| Compound | Case | Theory | Remark | Result |
|---|---|---|---|---|
| IrCl3* + Si(CH3)3* → IrCl2* + SiCl(CH3)3* on Ir(111) | - | harmonic transition-state theory on rev-vdW-DF2 | this method missed its lab check on barriers | log10 of the forward rate constant in site⁻¹ s⁻¹ at 200 °C and unit coverages -2.3; log10 of the forward rate constant in site⁻¹ s⁻¹ at 300 °C and unit coverages 0.4; log10 of the forward rate constant in site⁻¹ s⁻¹ at 400 °C and unit coverages 2.3 |
| reaction AlH(CH3)2Br* + TaBr4* → Ta(CH3)Br4* + AlH(CH3)Br* on the Al-terminated Al3Ta(110) surface | - | harmonic transition-state theory on rev-vdW-DF2 | this method missed its lab check on barriers; a lower path, on which other bonds change too, may exist; only an estimate, as no saddle converged | log10 of the forward rate constant in site⁻¹ s⁻¹ at 200 °C and unit coverages -10.3; log10 of the forward rate constant in site⁻¹ s⁻¹ at 300 °C and unit coverages -6.5; log10 of the forward rate constant in site⁻¹ s⁻¹ at 400 °C and unit coverages -3.9; base-10 logarithm of the per-site reverse rate constant in s⁻¹ at 300 °C and unit coverages -0.6 |
| CHCHCCHCHC(ads) → CCHCHC(ads) + C2H2(ads) on W(110) | - | harmonic transition-state theory on r²SCAN+rVV10//rev-vdW-DF2 | the same calculation in rev-vdW-DF2 missed its lab check on barriers | log10(k_f/s⁻¹) at 200 °C 9.7; log10(k_f/s⁻¹) at 300 °C 10.3; log10(k_f/s⁻¹) at 400 °C 10.8; base-10 logarithm of the per-site reverse rate constant in s⁻¹ at 300 °C and unit coverages -2.5 |
| surface reaction SiI2CH3(a) → SiICH3(a) + I(a) on the Si termination of hexagonal MoSi2(10-11) | - | harmonic transition-state theory on r²SCAN+rVV10//rev-vdW-DF2 | the same calculation in rev-vdW-DF2 missed its lab check on barriers; the surface itself rearranges | log10(k_f/s⁻¹) at 200 °C 11.1; log10(k_f/s⁻¹) at 300 °C 11.4; log10(k_f/s⁻¹) at 400 °C 11.6; base-10 logarithm of the per-site reverse rate constant in s⁻¹ at 300 °C and unit coverages 3.5 |
| the reaction Sc(cyclo[CCHCHCHCH])* → Sc* + cyclo[CCHCHCHCH]* on Al/Sc-terminated Al3Sc(111) precovered with 10.3 N per nm² | 1.16 nm² cell | harmonic transition-state theory on rev-vdW-DF2 | this method missed its lab check on clean surfaces' barriers; the surface itself rearranges; the layer rearranges into a higher form than its reference, and a lower one may exist; the barrier may be far too high, as the path may not begin at the reactant's lowest pose; the saddle has no imaginary mode on a rigid slab; may include a further rebuilding of the surface | log10(k_f/s⁻¹) at 200 °C 0.0; log10(k_f/s⁻¹) at 300 °C 2.2; log10(k_f/s⁻¹) at 400 °C 3.8 |
| the reaction Si2* → 2 Si* on Ru(10-15) | - | harmonic transition-state theory on r²SCAN+rVV10//rev-vdW-DF2 | the same calculation in rev-vdW-DF2 missed its lab check on barriers; an adsorbate's atoms are at most weakly bonded to each other | log10(k_f/s⁻¹) at 200 °C 3.8; log10(k_f/s⁻¹) at 300 °C 5.4; log10(k_f/s⁻¹) at 400 °C 6.5 |
| surface decomposition of SiH2Cl* to SiH2* + Cl* on the Si termination of tetragonal-phase WSi2(112) | - | harmonic transition-state theory on RPBE//rev-vdW-DF2 | - | log10(k_f/s⁻¹) at 200 °C 5.5; log10(k_f/s⁻¹) at 300 °C 6.7; log10(k_f/s⁻¹) at 400 °C 7.5; base-10 logarithm of the per-site reverse rate constant in s⁻¹ at 300 °C and unit coverages 3.6 |
| the reaction CoHCl* + H* → CoCl* + H2* on Co(0001) | - | harmonic transition-state theory on optB88-vdW//rev-vdW-DF2 | the same calculation in rev-vdW-DF2 missed its lab check on barriers; only an estimate, as no saddle converged | log10 of the forward rate constant in site⁻¹ s⁻¹ at 200 °C and unit coverages 3.4; log10 of the forward rate constant in site⁻¹ s⁻¹ at 300 °C and unit coverages 5.3; log10 of the forward rate constant in site⁻¹ s⁻¹ at 400 °C and unit coverages 6.7; base-10 logarithm of the per-site reverse rate constant in s⁻¹ at 300 °C and unit coverages 10.9 |